[r2SCAN] InGaZnO4 (amorphous, quench rate = 270 K/ps), O atom (bonded to 2 In and 1 Zn; 3.70 Å from the defect) at interstitial H (charge +1; as a hydroxyl; nearest metals Ga at 2.5 Å, Zn at 2.5 Å, Ga at 2.7 Å, Ga at 3.4 Å and In at 3.4 Å) (remark: such values missed their lab check; a learned potential made the glass): quadrupole coupling C_Q of ¹⁷O = 4.37 MHz, field-gradient asymmetry η = 0.18